{"compound": "Hg4CdSeTe4", "space_group": "R3m", "system": "on the lattice of Hg4ZnSeTe4", "method": "B3LYP", "calculated Eg [eV]": 0.2}
{"compound": "N2 Sr1 Ti1", "space_group": "I-42d", "method": "PET-OMat-S (machine-learned potential)", "elastic stiffness constant C44 [GPa]": 52.07, "maximum zone-centre vibrational frequency of the computational cell [cm⁻¹]": 793.6, "Poisson's ratio (Voigt–Reuss–Hill average)": 0.347, "isotropic aggregate VP [km/s]": 5.734, "transverse sound velocity vt of the polycrystalline aggregate [km/s]": 2.772, "elastic Debye temperature θD [K]": 367.9}
{"compound": "Au1 Ga1 Gd1 Zn2", "space_group": "I-4m2", "method": "PBEsol", "bulk elastic modulus [GPa]": 94}
{"compound": "Ba2 F2 Ge1 Te2", "space_group": "P-4m2", "method": "LC-ωPBE", "calculated Eg^dir [eV]": 5.622}